crystal, theory, result
CH3C(N)N adsorbed on Co(0001), rev-vdW-DF2, minimum adsorbate–surface C–Co distance 2.00 angstrom; minimum adsorbate–surface N–Co distance 1.87 angstrom; length of the C–H bond in the adsorbed state 1.10 angstrom; internal C-C bond length of the adsorbate 1.49 angstrom; length of the C–N bond in the adsorbed state 1.38 angstrom
"CH3NCH adsorbate on CoSi2(111), Si-terminated", rev-vdW-DF2, "minimum adsorbate–surface C–Co distance 1.91 angstrom; minimum adsorbate–surface N–Si distance 1.83 angstrom; r_max(C–H), adsorbate-internal bonds 1.11 angstrom; r_max(C–N), adsorbate-internal bonds 1.46 angstrom"
CH2CCHCCH adsorbed on Al/Co-terminated CoAl(110), rev-vdW-DF2, minimum adsorbate–surface C–Co distance 1.90 angstrom; minimum adsorbate–surface C–Al distance 2.09 angstrom; length of the C–H bond in the adsorbed state 1.10 angstrom; longest intra-adsorbate C-C bond length 1.45 angstrom